First-principles data

* IGZO (InGaZnO4) in P2/m, Zn–Hf defect pair (Zn_Ga–Hf_In), Ga and Zn ordered in rows, charge +1, spin 1/2, on the In site with 6 O at a mean 2.19 Å, about Cs symmetry, nucleus: Ga with 5 O at 1.88 to 1.99 Å, 1.94 Å from the atom with the most spin: HSE06 ⁶⁹Ga nuclear quadrupole coupling eQV_zz/h 24.1 MHz, asymmetry of the EFG tensor 0.19, site spin magnetisation (Voronoi-cell integration) -0.011 electrons, s contribution to the site's PAW-sphere spin magnetisation -0.004 electrons, net p-electron spin within the atom's projector augmented-wave sphere -0.009 electrons, d-projected spin magnetization within the atom's PAW sphere -0.001 electrons
* reaction Ru(Me-amd)2(CO)2* → Ru(Me-amd)(CO)2* + Me-amd* on Al-terminated RuAl(100) precovered with 2.5 CH3 per nm², 1.61 nm² cell, Me-amd: N,N'-dimethylacetamidinate: harmonic transition-state theory on RPBE//rev-vdW-DF2 (remark: the barrier may be far too high, as the path may not begin at the reactant's lowest pose; DFT didn't follow the whole path; may be too fast, as any rise to the separated fragments isn't counted) log10 kf(200 °C) in s⁻¹ 8.2, log10 kf(300 °C) in s⁻¹ 9.3, log10 kf(400 °C) in s⁻¹ 10.1
* ALD surface step Ru(CH2CHCHCH2)(CO)3* + O* → Ru(CH2CHCHCH2)(CO)2* + CO2* on Ru(0001) with 10.1 nm⁻² of preadsorbed O, 1.59 nm² cell: optB88-vdW//rev-vdW-DF2 (remark: the same calculation in rev-vdW-DF2 missed its lab check on clean surfaces' barriers; a ligand is bound by another atom than usual; the barrier may be too high, as the path starts above the reactants' lowest state; the barrier may be too low, as DFT didn't follow the whole path; a lower path may have been missed) reaction barrier referenced to the separately adsorbed reactants 1.67 eV
* iridium dioxide (IrO2) in P42/mnm, Mn replacing O: PBEsol on r2SCAN geometries (remark: not checked against measurements) solution energy of Mn relative to bulk Mn and O2 4.47 eV